First-principles data

Formula & Space group & Case & Method & Remark & Result \\
\hline
HfO2 & P42/nmc & interstitial Ni, with the pure elements as reservoirs & rev-vdW-DF2 with HSE06 band edges & a lower state may be missing; not checked against measurements & midgap formation energy 3.41 eV; lowest-formation-energy charge state at midgap 1 e \\
H/Si(100)-(2×1) at one H per dimer atom & - & reaction Si-H* + Ru(EtCp)(dmpd) → Si-Ru(dmpd)* + EtCpH (with further changes of bonds; Ru(EtCp)(dmpd) = (2,4-dimethylpentadienyl)(ethylcyclopentadienyl)ruthenium), lateral cell area: 1.18 nm² & optB88-vdW//r²SCAN+rVV10 & not checked against measurements; other bonds change too & E(separated products) − E(separated reactants) 0.46 eV; gaseous product desorption energy 0.44 eV \\
reaction AlH2(Me-amd)* → AlH2* + Me-amd* on Al-terminated RuAl(100) & - & Me-amd: N,N'-dimethylacetamidinate & r²SCAN+rVV10//rev-vdW-DF2 & this method puts whole depositions too far uphill & reaction energy with each species adsorbed separately 0.27 eV \\
N on O's site in amorphous InGaZnO4 of low density (5.24 g/cm³) & - & at an O site originally bonded to Ga at 1.81 Å, Ga at 1.85 Å, Zn at 2.01 Å & HSE06 (relaxed in HSE06) & a learned potential made the glass; not checked against measurements, and a related check on crystals missed; one site in one model; may include the glass's own relaxation; includes a lasting rearrangement of the glass & effective Hubbard correlation energy U of the defect 0.62 eV \\
the reactant complex of the gas-phase ligand exchange SiH3N(CH3)2 + Al(N(CH3)2)3 → SiH2(N(CH3)2)2 + AlH(N(CH3)2)2 & - & singlet & PBE0-D3(BJ)//ωB97X-D3(BJ) & not checked against measurements & enthalpy change from the free reactants at 298 K -89.6 kJ mol⁻¹ \\
the fcc Ir(111) / 7 atomic planes of Ta-terminated WC-type TaN(0001) / fcc Ir(111) junction & - & listed from the bottom up, matched at 16:13:16 surface cells, strained by up to 1.8%, each crystal's close-packed rows turned from the last one's by 14° then 14°, the two leads twinned & r2SCAN meta-GGA & this method missed its lab check; an idealized interface; it has moments that may be an artifact & W$_{adh}$ (TaN/upper Ir) 6.02 J/m² \\
gaseous InMe2Cl & - & - & PBE0-D3(BJ) & - & central-atom-to-ligand In-C distance 2.135 angstrom; central-atom-to-ligand In-Cl distance 2.374 angstrom; IAO partial charge of the central In atom 1.01 e; Bader partial charge on the In centre 1.32 e \\
an O vacancy near the interface of amorphous HfO2 on monolayer WSe2 & - & 2.5 Å into the amorphous HfO2 from interface 1, total charge +1, reaction: H in the O vacancy → the vacancy + H on a nearby anion & r²SCAN+rVV10 & one path at one site in one model; not checked against measurements & barrier for the forward reaction 2.29 eV; barrier height for the reverse reaction 0.08 eV; reaction energy, ΔE 2.21 eV \\